First-principles data

- cubic FeSi (Pm-3m), Sn replacing Si, 1 in 16: r2SCAN+rVV10 energy of substitution 3.3 eV
- InGa3Se3S, sheet: GGA-PBEsol electron affinity (EA) 4.1 eV